First-principles data

crystal & space group & case & theory & remark & result \\
\hline
monoclinic HfO2(-111) hydroxylated to 2.3 bridged and 2.3 terminal OH groups/nm² & - & surface O atom (bonded to 3 Hf, and to Mo of the adsorbate; 1.2 Å below the adsorbate-free surface's top heavy atom) beside the adsorbed product of the step O-MoF5* + H2O → O-MoF4(OH)* + HF (earlier: MoF6 binds at O-H and loses F as HF), surface coverage 0.76 nm⁻² & r2SCAN ΔSCF on r2SCAN+rVV10 geometries & its lab check passed, but had no case like this; the product may have lower forms & E_B(O 1s) (adsorbate-free surface E_vac = 0, calibrated to one experimental line) 536.00 eV; E_B(O 1s) − E_B(substrate O 1s) 0.79 eV; initial-state contribution to the O 1s core-level shift relative to the substrate peak 0.80 eV; ΔBE_final(O 1s) vs. substrate peak -0.01 eV \\
hexagonal SiC & P6_3mc & (3,3) stacking fault on (0001), 4H, Zhdanov sequence along the outward normal of the Si face & PBEsol on r2SCAN geometries & not checked against measurements & planar fault energy 5.1 mJ/m² \\
hydroxylated monoclinic ZrO2 (-111) facet with 4.5 μ-OH groups per nm² & - & Zr atom (in C6H18N3Zr; bonded to 3 N, and to 2 O of the surface) of the adsorbed product of the step O-H* + Zr(NMe2)4 → O-Zr(NMe2)3* + HNMe2, surface coverage 0.75 nm⁻² & PBEsol ΔSCF on r2SCAN+rVV10 geometries & not checked against measurements; the product may have lower forms; less sure for a transition metal in a compound & core-level Zr 3d5/2 binding-energy shift (relative to Zr bonded to 4 N in gaseous Zr(NMe2)4) 0.06 eV \\
pristine rutile TiO2(110) after substitution of 2 Br for each of 5.2 O/nm² & - & 1.15 nm^2 surface supercell & r2SCAN+rVV10 & a rebuilt layer, which a real surface needn't reach; from a provisional projection; sensitive to the slab's thickness & baseline mean ICOHP per surviving Ti–O back bond, prior to modification, surface Ti that goes on to bond 1 added Br -4.20 eV; ⟨ICOHP⟩ of intact Ti–O backbonds, after modification, surface Ti with 1 added Br -4.75 eV \\
gas-phase reaction HfCpCl3 + Si(NH2)4 → Hf(NH2)Cl3 + Si(NH2)3(cyclo[CHCHCHCHCH]) & - & second reactant: a molecular model of an amino group; surface modeled: silicon nitride & transition-state theory with Eckart tunneling on PBE0-D3(BJ)//ωB97X-D3(BJ) & not checked against measurements; another of the model's groups binds in the highest saddle, which may lie too low & decadic logarithm of the reaction rate constant in cm³ per molecule per second at 100 °C in the high-pressure limit -28.5; decadic logarithm of the reaction rate constant in cm³ per molecule per second at 200 °C in the high-pressure limit -26.1; decadic logarithm of the reaction rate constant in cm³ per molecule per second at 300 °C in the high-pressure limit -24.5; decadic logarithm of the reaction rate constant in cm³ per molecule per second at 400 °C in the high-pressure limit -23.3 \\
dissociation of adsorbed MoO2Cl2 into adsorbed MoOCl2 and O on Mo/N-terminated β-Mo2N(001) & - & - & RPBE//rev-vdW-DF2 & this method puts whole depositions too far uphill & reaction energy E_rxn, non-interacting separate adsorbates 1.20 eV \\
β-ZrF4(100) decorated with a single ZrF4 unit & - & reaction Zr* + 4 F* + HNMe2(g) → ZrF3(NMe2)(g) + HF(g) at the added Zr atom (originally bonded to 6 F), 1.54 nm^2 surface supercell & HSE06-D3(BJ)//r2SCAN+rVV10 & r2SCAN+rVV10 missed its lab check on which materials etch & overall reaction energy per atom removed 2.70 eV \\
isolated neutral Ca–Ni diatomic system & - & lowest electronic state found, classical scattering, repulsive part of the potential, Ni projectile on a stationary Ca target, lab-frame energy & scalar-relativistic r2SCAN & not checked against measurements & nuclear stopping cross-section ε_n at an incident energy of 246 eV 356 eV Å²; nuclear stopping cross-section ε_n at an incident energy of 739 eV 652 eV Å²; nuclear stopping cross-section ε_n at an incident energy of 2464 eV 1190 eV Å²; nuclear stopping cross-section ε_n at an incident energy of 7393 eV 1760 eV Å² \\
a-InGaZnO (In:Ga:Zn = 4:2:3) & - & In atom (bonded to 5 O; to 6 O without the defect; 2.34 Å from the defect) at an O vacancy (charge +2; the missing O was bonded to 2 In and 1 Ga; nearest metals In at 2.3 Å, In at 2.3 Å, Ga at 2.4 Å, Zn at 2.6 Å and Zn at 3.4 Å) & LAK on r2SCAN geometries & such values missed their lab check, which had only other elements; a learned potential made the glass & ¹¹⁵In quadrupolar coupling constant C_Q 242 MHz \\
non-crystalline Ga2O3 & - & Ga atom (bonded to 4 O; 2.87 Å from the defect) at interstitial H (charge -1; as H on metal; nearest metals Ga at 1.6 Å, Ga at 2.4 Å, Ga at 2.6 Å, Ga at 2.9 Å and Ga at 2.9 Å) & HSE06 on r2SCAN geometries & such values missed their lab check; a learned potential made the glass; the structure isn't a minimum in HSE06; usually not the lowest form at this charge & C_Q (e²qQ/h) of ⁷¹Ga 18.1 MHz \\
sinoite (Si2N2O) & - & Ge substitutional on Si, charge -1, spin 1/2, about C1 symmetry, nucleus: N with 2 Si at 1.70 Å and 1 Ge at 1.93 Å, 1.93 Å from the atom with the most spin & DFT-HSE06 & this charge is never the stable one & integrated p spin density inside the atomic PAW sphere 0.010 electrons \\
solid Zn(C8H17N2)2 (C8H17N2 has SMILES C=C([N-]N(C)C)C(C)(C)C) & - & molecular solid crystallizing in P-1, primitive cell containing 2 formula units & r2SCAN+rVV10//rev-vdW-DF2 & the same calculation in rev-vdW-DF2 missed its lab check on differences between like compounds & electronic sublimation energy (no vibrational corrections) 126.4 kJ mol⁻¹; enthalpy of sublimation at 298 K, estimated as the static sublimation energy minus 2RT 121.5 kJ mol⁻¹ \\